Calculated properties

| crystal | space group | case | theory | result |
|---|---|---|---|---|
| WS2 | - | isolated sheet, biaxial in-plane strain ε = +3% | PBEsol | strain energy 27.40 meV/atom; mean normal membrane stress (tension positive) 4.974 N/m |
| CoPt3Ni2 | #12 | biaxially strained by -0.75% in the (001) plane | SevenNet-l3i5 (machine-learned potential) | strain energy 1.136 meV/atom; average in-plane normal stress (+ tensile, − compressive) -1.801 GPa |
| W2MoO9 | #65 | biaxially strained by -4.5% in the (010) plane | PET-OMat-S (machine-learned potential) | strain energy 96.83 meV/atom; average in-plane normal stress (+ tensile, − compressive) -24.15 GPa |
| 2H-GaP | - | +1% strain along [11-20], no Poisson relaxation | PBEsol | strain energy 0.866 meV/atom; axial stress under uniaxial loading (tensile positive) 1.571 GPa |
| ordered InP0.8Sb0.2 | #160 | biaxially strained by -2% in the (11-20) plane | PBEsol | strain energy 7.198 meV/atom; average in-plane normal stress (+ tensile, − compressive) -2.226 GPa |
| SnGe2Se3 | Cm | +4.5% shear strain between [001] and [010] | PBE | strain energy 1.712 meV/atom; shearing stress 0.463 GPa |
| trigonal Te | P3121 | +1.5% biaxial strain in the (10-10) plane | PBEsol+D3 | strain energy 3.109 meV/atom; average in-plane normal stress (+ tensile, − compressive) 1.091 GPa |
| Zn3S2Se | #44 | (010) biaxial strain, ε∥ = -3%, ε⊥ = 0 | PBEsol | strain energy 21.97 meV/atom; average in-plane normal stress (+ tensile, − compressive) -5.903 GPa |
| WMoO6 | Pmm2 | +1.12% shear strain between [010] and [100] | SevenNet-l3i5 (machine-learned potential) | strain energy 0.335 meV/atom; shearing stress 0.659 GPa |
| MnSiN2 | Pna21 | -1% biaxial strain in the (010) plane | PET-OMat-S (machine-learned potential) | strain energy 1.941 meV/atom; average in-plane normal stress (+ tensile, − compressive) -2.745 GPa |
| MgCdZnO3 | #8 | (001) biaxial strain, ε∥ = +3%, ε⊥ = 0 | SevenNet-l3i5 (machine-learned potential) | strain energy 16.82 meV/atom; average in-plane normal stress (+ tensile, − compressive) 6.149 GPa |
| In2Ge2O7 | #227 | biaxially strained by +1.2% in the (001) plane | PBEsol | strain energy 3.687 meV/atom; average in-plane normal stress (+ tensile, − compressive) 4.949 GPa |
| ordered InSb0.25P0.75 | #215 | (001) biaxial strain, ε∥ = +4.5%, ε⊥ = 0 | r2SCAN | strain energy 41.71 meV/atom; average in-plane normal stress (+ tensile, − compressive) 4.830 GPa |
| hexagonal YPdAl | - | biaxially strained by -2% in the (11-20) plane | PET-OMAD-S (machine-learned potential) | strain energy 6.156 meV/atom; average in-plane normal stress (+ tensile, − compressive) -2.556 GPa |
| ordered SnS1.5Se0.5 | #44 | biaxially strained by +0.75% in the (001) plane | r2SCAN | strain energy 0.563 meV/atom; average in-plane normal stress (+ tensile, − compressive) 0.531 GPa |
| Mg2Zn5O7 | #8 | biaxially strained by -2.4% in the (001) plane | rigid-ion Morse (force field) | strain energy 8.925 meV/atom; average in-plane normal stress (+ tensile, − compressive) -4.922 GPa |